Simulation summary

r²SCAN+D3(BJ) run on TiSnTaS6 (No. 146), -0.8% biaxial strain in the (0001) plane finished: cell length a = 6.140 Å, c-axis length = 17.32 Å, D_calc = 4.755 g/cc, mean distance to the closest neighbouring atom = 2.431 Å, minimum first-shell distance around S = 2.414 Å, maximum first-shell bond length around sulfur = 2.591 Å
WC run on V7Rh (No. 139) (remark: doubtful: it includes the strain energy of another functional's geometry) finished: formation energy = -0.20 eV/atom
MVS run on BeZn5Se2Te4 (No. 156) finished: directional harmonic mean hole mass ⟨1/m_h*⟩⁻¹ = 0.413 m0
DFT-PBEsol run on ordered Ga0.25Al0.75As (No. 160) (remark: without LO-TO splitting) finished: highest phonon wavenumber at q = 0 (without LO–TO splitting) = 376 cm⁻¹
DFT (r2SCAN) run on HfMn2Ni9 (P4/mmm), +0.75% uniaxial strain along [100] finished: c-axis length = 10.73 Å, D_calc = 9.645 g/cc, mean distance to the closest neighbouring atom = 2.506 Å, minimum first-shell distance around Hf = 2.560 Å, maximum first-shell bond length around hafnium = 2.623 Å, average transverse strain = -0.269 %
HSE06+D3(BJ) run on TaTi3Se6Te2 (P-6m2) finished: density of states within about 0.4 eV of the Fermi energy = 0.417 states/eV per atom
DFT (r2SCAN) run on Ca2MnBiO6 (No. 12), -1.6% uniaxial strain along [010] finished: density of states within about 0.2 eV of the Fermi energy = 0.186 states/eV per atom, spin polarisation of the electronic states near the Fermi level = 4.76 %, highest spin moment of any atom = 2.920 μB, strain energy E_s = 2.097 meV/atom, uniaxial stress (tension positive) = -3.149 GPa
DFT (LDA) run on IrAsO2F6 (Cmmm) finished: magnetic moment per atom = 0.20 μB per atom